formula & system & theory & remark & energy relative to the wurtzite phase [meV per formula unit] \\
\hline
zincblende ZnO with 8.33% of the anion sites occupied by Se & Zn48O44Se4 supercell, cell shape and volume relaxed to zero stress & LDA & not checked against measurements & 17.1 \\